{"compound": "Ni3In2Se2", "space_group": "No. 166", "method": "derived from the RPA on formation and cohesion (on PBEsol's orbitals)", "E_form(RPA) normalised by the number of Se atoms [eV]": -1.21}